Computed values

Crystal & Symmetry & System & Theory & Longest Po–neighbour distance in the first coordination sphere [Å] \\
\hline
Sn6S2PoTe3 & C2/m & +1.5% uniaxial strain along [010] & DFT (r2SCAN) & 3.206 \\